First-principles data

According to ωB97M-V/SMD//B3LYP-D4, Si-O bond breaking by the H₃PO₄/H₃O⁺ pair in the water-solvated Si(CH₃)₃-OSiH₃ cluster model of a low-dielectric-constant organosilicate (3 further explicit waters, etchant at 1 mol/L, its parts already together, direct path with no adduct) (remark: this method missed its lab check) has an effective activation Gibbs energy at 25 °C (maximum rise above the lowest preceding minimum, reactants included) of 84.3 kJ/mol and a decadic logarithm of the Eyring–Polanyi rate per bond in s⁻¹ at 25 °C with the pre-formed etchant complex at 1 mol dm⁻³ of -2.0.

According to ωB97M-V/SMD//B3LYP-D4, the aqueous cleavage of the Si-N bond of Si(NHSiH3)F2-NHSiH3 (a cluster model of silicon nitride) by F⁻ (3 further explicit waters, etchant at 1 mol/L, associative path) (remark: this method missed its lab check) has an electronic energy of the adduct (third intermediate) referenced to the infinitely separated reactants of -86.3 kJ/mol, a relative electronic energy of TS4 (Si–N bond breaking, separated reactants set to zero) of -73.2 kJ/mol and an electronic energy of the post-reaction complex with respect to the separated reactants of -112.1 kJ/mol.

At the rev-vdW-DF2 on r2SCAN+rVV10 geometries level, one H2O molecule in a-SiOCN containing 11 at.% H (Si₄₀O₄₀N₁₈C₁₀H₁₄ cell) (at one cell's bottleneck, centred 3.09 Å from the nearest atom of the undisturbed glass, closest contact H to O 2.18 Å) (remark: not checked against measurements; the glass is a bond-switching model; for the intact gas, which may also react with the glass; the top is approximate, as no saddle converged) shows an ETS − E_gas for permeation (TS: highest point of the easiest path through the glass, gas: free-gas reference state) of -0.45 eV and an overall diffusion barrier along the optimal minimum-energy path (MEP) through the glass, referenced to the lowest-energy site of 0.28 eV.

According to ωB97M-V//ωB97X-D3(BJ), gaseous Ge(iPr)Cl2 (name: dichloro(isopropyl)germanium) (remark: not checked against measurements) has an adiabatic ionisation potential (AIP) of 7.44 eV.